First-principles data

HSE06 predicts that Zn3HgCd2S6 in P3m1 has a calculated smallest direct gap of 1.863 eV.
optPBE-vdW gives SnZr4Ge in Imma a volume of 22 Å³/atom.
r²SCAN predicts that In2CuCa in Cmcm has a density of states within about 0.2 eV of the Fermi level of 0.281 states/eV per atom.
PBEsol gives Ge2SiN4 in R3m a volume of 9 Å³/atom.
HSE06 gives SbAsO4 in I4_1md a mean electron effective mass of 0.60 m_e.
HISS gives HgAg2SiSe2Te2 in Fmm2 a calculated smallest direct gap of 1.058 eV.
HSE06 gives Sn3Si7 in I-4m2 ([110] axis strained uniaxially by -3%) (remark: doubtful: the average over energy may be far from the value at the Fermi level itself, and can even change the other way) a density of states within about 0.2 eV of the Fermi level of 0.066 states/eV per atom.
r²SCAN gives Mo3Ru2Nb in Amm2 a volume of 15 Å³/atom.
OFR2 gives ZnMg3S2Te2 in Pmm2 (remark: doubtful) a hole mass (harmonic mean over directions) of 0.756 m_e.
OFR2 gives RuCrZrTa in P4mm a volume of 16 Å³/atom.
LDA predicts that GaNaCs2H6 in Fm-3m has a static dielectric constant of 10.
PBEsol gives Al7Ag2 in P-31m (remark: without LO-TO splitting) a highest zone-center phonon frequency of 310 cm-1.
MS-B86bl gives PtNb3Hf2 in R-3m a formation energy of -0.4 eV/atom.
r²SCAN gives Ga2MgSiN4 in I-42m (at p = 6 GPa) a static dielectric constant of 9.
MACE-MPA-0 (machine-learned potential) gives stannic sulfide in Fd-3m a formation energy of -0.4 eV/atom. As measured, SnS2 (P-3m1) has a formation enthalpy of -153.5 kJ/mol (298 K).
LDA+SOC gives CoMgO2 in P4/mmm (remark: not the ground state) a net magnetic moment of 0.5 μB/atom.
r2SCAN+SOC gives InAu2Hf in P4/mmm a density of states within about 0.2 eV of the Fermi level of 0.598 states/eV per atom and a mean Fermi velocity of 5.111 10⁵ m/s.
PET-MAD-S 1.6+D3(BJ) (machine-learned potential) gives AsSeCl in P6_3mc a formation energy of -0.4 eV/atom.
HSE06 gives TiHf3N4 in I4/mmm a formation energy of -1.8 eV/atom.
r²SCAN gives Ga2Cu2YMg in P-3m1 a formation energy of -0.4 eV/atom.
optB88-vdW predicts that HfNbAg in P4/nmm has a volume of 19 Å³/atom.
PBEsol predicts that Ga4InMgS8 in F-43m ([111] axis strained uniaxially by -3%) (remark: without LO-TO splitting) has a highest zone-center phonon frequency of 381 cm-1.
WC gives K2SeCl4 in I4/mmm a volume of 29 Å³/atom.
HSE06+BSE gives CaSrC2O6 in R-3 a binding energy of the lowest direct exciton of 3.083 eV, an energy of the lowest bright exciton of 5.659 eV and a refractive index at 589 nm with excitons of 1.710.